We ran revTPSS on monoclinic ordered Ge0.25Si0.75 in C2/m and found that its calculated E_gap is 0.5 eV.
When orthorhombic diindium pentatelluride (In2Te5) in Cmc2_1 is calculated with r2SCAN+D4, the calculated E_gap is 1.0 eV.
When a two-dimensional crystal of hexagonal ordered In0.5Ga0.5S in P6_3mc (2 monolayers) is calculated with HSE06@PBE, the calculated E_gap is 2.3 eV.
When a (11-20) slab of indium nitride (InN) (d_slab = 9.0 Å) is calculated with PBEsol, the calculated E_gap is 0.4 eV. As measured, bulk InN (P63mc) has a band gap of 0.7 eV (300 K, direct).